tetragonal MgZn4S5 (No. 82) was studied in GGA-PBEsol, where its hole conductivity effective mass (directional harmonic mean) equals 0.410 m_e.
Li2TaNbO6 (C2/c) was studied in DFT-LDA (remark: doubtful), where its hole conductivity effective mass (directional harmonic mean) equals 1.647 m_e.
Within AM05, Zn6GaAl3O12 (Cm) is found to have a hole conductivity effective mass (directional harmonic mean) of 1.266 m_e.
tetragonal SrZrO3 (-1.6% uniaxial strain along [001]) was studied in BLYP (remark: doubtful), where its hole conductivity effective mass (directional harmonic mean) equals 2.442 m_e.
tetragonal In2AlAs3 (No. 119) (-3.6% biaxial strain in the (110) plane, other dimensions held) was studied in GGA-PBE, where its hole conductivity effective mass (directional harmonic mean) equals 0.086 m_e, its strain energy equals 29.46 meV atom⁻¹ and its mean in-plane stress (negative in compression) equals -5.162 GPa.
Within GGA-PBEsol, w-BN is found to have a hole conductivity effective mass (directional harmonic mean) of 0.692 m_e.
rhombohedral ScLiH2F2 (No. 160) was studied in PBE+D3(BJ), where its hole conductivity effective mass (directional harmonic mean) equals 1.895 m_e.
GeSiO4 (C2) (at 4 GPa) was studied in GGA-PBEsol (remark: doubtful), where its hole conductivity effective mass (directional harmonic mean) equals 2.880 m_e.